At the GFN1-xTB (tight binding) level, tetragonal ordered Sn<sub>0.5</sub>Si<sub>0.5</sub> (I-4m2, No. 119) shows a volume of 18.9 Å3/atom. At the optB88-vdW level, the (100) face of tetragonal MoNTi (I-4m2, No. 119) (film thickness 6.3 Å) shows a WF of 3.93 eV. According to PBEsol, the (11-20) face of rhombohedral AsMnO<sub>3</sub> (R3m, No. 160) (film thickness 5.5 Å) has a calculated bandgap energy of 0.00 eV. At the r2SCAN level, the neutral point defect V<sub>Na</sub> in ferroelectric NNaO<sub>2</sub> (32-atom simulation cell) shows a net spin magnetic moment per cell of 0.999 Bohr magnetons and a maximum local spin moment of 0.237 Bohr magnetons. According to PBEsol, the neutral point defect Pt<sub>S</sub> in monoclinic Pt<sub>3</sub>S<sub>2</sub>Se<sub>4</sub> (C2/m, No. 12) (27-atom simulation cell) has a density of states N(E) averaged over approximately E<sub>F</sub> ± 0.4 eV of 0.226 states/eV per atom. According to r2SCAN, trigonal AsGa<sub>3</sub>PSb (P3m1, No. 156) has a density of states N(E) averaged over approximately E<sub>F</sub> ± 0.4 eV of 0.026 states/eV per atom. At the PBE level, the (110) face of tetragonal Al<sub>2</sub>CoPt (P4/mmm, No. 123) (film thickness 8.5 Å) shows a mean distance to the closest neighbouring atom of 2.492 Å, a distance between the top and bottom atomic planes of the slab of 6.498 Å and a shortest interatomic distance of 2.385 Å. At the r2SCAN level, the (11-20) face of trigonal ordered Sc<sub>0.5</sub>In<sub>0.5</sub>N (P3m1, No. 156) (film thickness 7.1 Å) shows a calculated minimum direct band gap of 1.780 eV.